AgPd₂Se₄ (No. 10) by r²SCAN+rVV10 => ρ 6.92 g/cm3, energy above the lowest-energy combination of other phases 25 meV atom⁻¹, E_coh 3.52 eV atom⁻¹, Fermi-level density of states 0.09 per eV per atom
Pd₄Cu₅Sb (No. 2) by r²SCAN => ρ 10.37 g/cm3, energy above the lowest-energy combination of other phases 44 meV atom⁻¹, E_coh 4.02 eV atom⁻¹, Fermi-level density of states 0.28 per eV per atom
CaPd₄Sn₂ (No. 136) by r²SCAN => ρ 8.56 g/cm3, energy above the lowest-energy combination of other phases 61 meV atom⁻¹, E_coh 4.18 eV atom⁻¹, Fermi-level density of states 0.52 per eV per atom
LiPt₂Te₃ (No. 164) by r²SCAN+rVV10 => ρ 8.74 g/cm3, energy above the lowest-energy combination of other phases 55 meV atom⁻¹, E_coh 4.10 eV atom⁻¹
ordered Hg₀.₀₆₂₅Cd₀.₄₃₇₅Zn₀.₅Se₀.₅S₀.₅ (No. 1) by r²SCAN => ρ 5.19 g/cm3, energy above the lowest-energy combination of other phases 88 meV atom⁻¹, E_coh 2.73 eV atom⁻¹
GaV2O6 (Cm) by r²SCAN+U => ρ 3.97 g/cm3, energy above the lowest-energy combination of other phases 77 meV atom⁻¹
MgAgAs-type ErPdSb by r²SCAN => ρ 9.48 g/cm3, energy above the lowest-energy combination of other phases -164 meV atom⁻¹
LiMg32Pt16Sn15 (Fmm2) by r²SCAN => ρ 7.60 g/cm3, energy above the lowest-energy combination of other phases 19 meV atom⁻¹, E_coh 3.67 eV atom⁻¹, Fermi-level density of states 0.16 per eV per atom